First-principles data

compound & case & functional & result \\
\hline
one O2 molecule on free-standing graphene with a six-atom hole (one ring) whose 6 rim atoms are replaced by O & in its well within the opening & r2SCAN+rVV10 & out-of-plane distance of the mass center from the middle plane of the sheet 1.94 Å; lateral COM distance from the defect centre 0.43 Å; acute angle between the molecule's axis and the sheet's normal 52 degrees; Bader charge q of the molecule 0.00 e; shortest distance from the molecule's O to the sheet's O 3.07 Å; O-O bond length in the molecule 1.224 Å \\
one HF molecule on free-standing pristine hexagonal bilayer SiO2 & at the transition state for passing through & r2SCAN+rVV10 & out-of-plane distance of the mass center from the middle plane of the sheet 2.31 Å; angle between the line from the molecule's F to its H and the normal that points away from the sheet 74 degrees; Bader charge q of the molecule -0.04 e; minimum distance between H of the molecule and O of the sheet 1.73 Å; minimum distance between H of the molecule and Si of the sheet 2.55 Å; F-H bond length in the molecule 0.944 Å \\